{"compound": "Li4MnCo3O8", "space_group": "R-3m", "system": "-2% biaxial strain in the (0001) plane", "method": "DFT (PBEsol)", "magnetic moment per atom [μ_B/atom]": 0.13}
{"compound": "ferrite (iron)", "method": "r2SCAN meta-GGA", "magnetic moment per atom [μ_B/atom]": 2.62, "expt.": "saturation moment per atom = 2.216 μB (near 0 K)"}
{"compound": "monoclinic HLiO10P3V", "space_group": "C2", "method": "revPBE", "magnetic moment per atom [μ_B/atom]": 0.12}
{"compound": "β-titanium tribromide", "space_group": "P6_3/mcm", "system": "+3.6% isotropic strain within the (0001) plane", "method": "DFT (PBE)", "magnetic moment per atom [μ_B/atom]": 0.06}
{"compound": "MoV3O8", "space_group": "C2/m", "system": "-1.5% biaxial strain in the (001) plane", "method": "HSE06 hybrid DFT", "magnetic moment per atom [μ_B/atom]": 0.42}
{"compound": "hexagonal barium vanadium sulfide", "space_group": "P6_3/mmc", "system": "keeping the BaZrS3 lattice", "method": "DFT (PBE)", "magnetic moment per atom [μ_B/atom]": 0.20}
{"compound": "tetragonal Li2FeNiO4 (lithium iron nickel oxide)", "space_group": "I-4m2", "system": "under biaxial strain of +1.6% in the (110) plane, other dimensions fixed", "method": "DFT (PBEsol)", "magnetic moment per atom [μ_B/atom]": 0.45}
{"compound": "monoclinic Fe-Co-Cu compound Fe2CoCu", "space_group": "P2/m", "system": "+3.6% isotropic strain within the (001) plane", "method": "DFT (PBE)", "magnetic moment per atom [μ_B/atom]": 1.74}
{"compound": "monoclinic LiMnTiO4 (lithium manganese titanium oxide)", "space_group": "C2/c", "method": "r2SCAN meta-GGA", "magnetic moment per atom [μ_B/atom]": 0.00}
{"compound": "tetragonal BaMnSb2 (barium manganese antimonide)", "space_group": "I4/mmm", "system": "uniaxially strained by -0.75% along [001]", "method": "HSE03", "magnetic moment per atom [μ_B/atom]": 0.00}
{"compound": "trigonal ReS3TeV", "space_group": "P3m1", "system": "keeping the MoReS3Te lattice", "method": "PBE+D3(BJ)", "magnetic moment per atom [μ_B/atom]": 0.12}
{"compound": "trigonal copper gallium oxide", "space_group": "P3m1", "method": "HSE06 hybrid DFT", "magnetic moment per atom [μ_B/atom]": 0.03}
{"compound": "trigonal Fe2Ge2O5", "space_group": "P-3m1", "method": "rev-vdW-DF2", "magnetic moment per atom [μ_B/atom]": 0.78}
{"compound": "orthorhombic Mn-Fe compound Mn3Fe5", "space_group": "Cmm2", "system": "at 12 GPa", "method": "LDA (VWN)", "magnetic moment per atom [μ_B/atom]": 1.44}
{"compound": "cubic spinel nickel rhodite", "method": "TPSS", "remark": "not the ground state", "magnetic moment per atom [μ_B/atom]": 0.00}
{"compound": "CoNiAl2", "space_group": "P4/mmm", "system": "+3% biaxial strain in the (001) plane", "method": "DFT-LDA", "remark": "doubtful: the smearing may have much effect on the result", "magnetic moment per atom [μ_B/atom]": 0.04}
{"compound": "BaInCoO4", "space_group": "P212121", "method": "r2SCAN meta-GGA", "magnetic moment per atom [μ_B/atom]": 0.00}
{"compound": "MoVTe4", "space_group": "P-6m2", "method": "DFT-LDA", "magnetic moment per atom [μ_B/atom]": 0.13}
{"compound": "orthorhombic HfCo5NiGe6 (hafnium cobalt nickel germanide)", "space_group": "Cmm2", "method": "r2SCAN+rVV10", "remark": "doubtful: the run may have ended in a false, metastable or unconverged electronic or spin state", "magnetic moment per atom [μ_B/atom]": 0.32}
{"compound": "YScFe4", "space_group": "F-43m", "system": "-1% biaxial strain in the (001) plane", "method": "DFT (PBEsol)", "magnetic moment per atom [μ_B/atom]": 0.88}
{"compound": "CoCu", "space_group": "P3m1", "system": "-0.75% biaxial strain in the (0001) plane", "method": "DFT (PBE)", "magnetic moment per atom [μ_B/atom]": 0.79}
{"compound": "Ce2TaPO8", "space_group": "Cm", "method": "PBEsol0", "magnetic moment per atom [μ_B/atom]": 0.17}
{"compound": "LaFeSc2O6", "space_group": "I-42m", "method": "r2SCAN meta-GGA", "remark": "not the ground state", "magnetic moment per atom [μ_B/atom]": 0.50}
{"compound": "tetragonal C2GeMn6Pb", "space_group": "P4/mmm", "method": "r2SCAN meta-GGA", "magnetic moment per atom [μ_B/atom]": 1.64}